Calculated properties

- CaSn2Se2S (space group Amm2): DFT (PBEsol) avg. distance from Se to its 6 NNs 2.951 Å
- CaMg2SeS2 (space group Immm): DFT (r2SCAN) avg. distance from Se to its 6 NNs 2.782 Å
- Na2YBiTeSe3 (space group Pm): hybrid DFT (HSE06) avg. distance from Se to its 6 NNs 3.010 Å, avg. distance from Te to its 6 NNs 3.118 Å
- La6P2Se3S (space group C2): DFT (r2SCAN) avg. distance from Se to its 6 NNs 3.071 Å, avg. distance from S to its 6 NNs 3.007 Å
- Sr5Se3STe (space group Cm): DFT (r2SCAN) avg. distance from Se to its 6 NNs 3.156 Å, avg. distance from S to its 6 NNs 3.104 Å
- Li2YScSeS3 (space group Pm): DFT (r2SCAN) avg. distance from Se to its 6 NNs 2.755 Å, avg. distance from S to its 6 NNs 2.696 Å
- YScSeS (space group Pm): DFT (r2SCAN) avg. distance from Se to its 6 NNs 2.812 Å, avg. distance from S to its 6 NNs 2.718 Å